Calculated properties

r2SCAN+rVV10//rev-vdW-DF2 predicts that HCOO adsorbed on Ru(0001) precovered with 2.5 acac per nm² (1.59 nm² cell, acac: acetylacetonate) (remark: the same calculation in rev-vdW-DF2 missed its lab check on clean surfaces; the clean surface's cell may differ in width) has a change in adsorption energy from the clean surface (positive if weaker) of -0.07 eV.